Simulation summary

| formula | system | functional | remark | minimum nonbonded F(ads)···Hf(surf) distance [Å] | largest C-F bond length change upon adsorption [Å] |
|---|---|---|---|---|---|
| CF₄ on the aminated (001) surface of monoclinic HfO₂, carrying 3.8 bridging NH₂ and 3.8 bridging OH groups per nm² | molecularly adsorbed at 0.95 per nm² | r2SCAN+rVV10 | the surface is metastable, as it has a lower form | 3.08 | 0.009 |